Computed values

[HSE] near-interfacial O_i defect in an a-Al2O3/a-InGa3Zn2O8 stack, 0.9 Å into the amorphous InGa3Zn2O8 from interface 2, bonded to 1 Al + 1 In + 1 O at charge +2, bonded to 1 Ga + 1 In + 1 Zn at charge -2 (remark: one site in one model; a metastable level; the glass itself may hold the carrier; this method missed its lab check): ε(+1/0) − E_VBM, a-InGa3Zn2O8 = 0.62 eV, depth of the (+1/0) defect level below the conduction band edge of amorphous InGa3Zn2O8 = 2.24 eV, ε(+1/0) − E_VBM, a-Al2O3 = 0.24 eV, depth of the (+1/0) defect level below the conduction band edge of amorphous Al2O3 = 5.20 eV